First-principles data

## K3Ce2AcSe6 (potassium cerium actinium selenide) (space group No. 12)
r2SCAN+rVV10 results
energy above hull: 4 meV/atom
cohesive energy: 4.67 eV/atom
density: 4.74 g/cm³
formation energy with spin-orbit coupling: -2.045 eV/atom

## Ni3CuBe2 (space group P4/mmm)
r2SCAN results
field gradient Vzz (Cu): 0.36 ×10²¹ V/m²
field gradient's asymmetry (Cu): 0.00
quadrupole coupling size (Cu): 1.92 MHz
highest NQR line (Cu): 0.959 MHz
field gradient Vzz (Be): 0.00 ×10²¹ V/m²

## intermetallic Ni12AlSn3 (space group No. 123)
r2SCAN results
states at the Fermi level per eV per atom of its element (Ni 3d): 0.60
states at the Fermi level per eV per atom of its element (Al 3p): 0.11
states at the Fermi level per eV per atom of its element (Sn 5s): 0.049
states at the Fermi level per eV per atom of its element (Sn 5p): 0.10

## MnInSn2Se4 (manganese indium tin selenide) (space group No. 10)
r2SCAN+rVV10 results
mean Bader charge (Mn): 1.16 e
mean Bader charge (In): 0.89 e
mean Bader charge (Sn): 0.92 e
mean Bader charge (Se): -0.97 e

## C14H14N8NiO2 (space group No. 14)
r2SCAN+rVV10 results
mean electron effective mass: 12.00 m_e

## Rb2KTaSe4 (space group I-42m)
r2SCAN+rVV10 results
mean Bader basin volume (Rb): 29.0 Å³
mean Bader basin volume (K): 23.1 Å³
mean Bader basin volume (Ta): 16.2 Å³
mean Bader basin volume (Se): 43.1 Å³

## VCoP (vanadium cobalt phosphide) (space group No. 11)
r2SCAN results
states at the Fermi level: 0.12 per eV per atom

## intermetallic SrY3Pt8 (space group No. 156)
r2SCAN results
electrons per atom (filled shells, Y 4d): 2.0
band centre from the Fermi level (filled shells, Y 4d): -3.07 eV
electrons per atom (filled shells, Pt 5d): 9.0
band centre from the Fermi level (filled shells, Pt 5d): -3.47 eV

## RbK2CeI6 (space group R3)
HSE06 results
sizes of the largest moments within atomic spheres (Ce): 1.01 μB

## Tl2Pa3Se8 (thallium protactinium selenide) (space group No. 12)
r2SCAN+rVV10 results
volume: 33.6 Å³/atom

## Ca2Zn3Al (space group Fmmm)
r2SCAN results
field gradient Vzz (Al): 3.32 ×10²¹ V/m²
field gradient's asymmetry (Al): 0.03
quadrupole coupling size (Al): 11.8 MHz
highest NQR line (Al): 3.53 MHz

## LaAg6Si2 (lanthanum silver silicide) (space group No. 123)
r2SCAN results
states at the Fermi level per eV per atom of its element (La 5d): 0.70
states at the Fermi level per eV per atom of its element (La 4f): 0.081
states at the Fermi level per eV per atom of its element (Ag 4d): 0.054
states at the Fermi level per eV per atom of its element (Si 3p): 0.30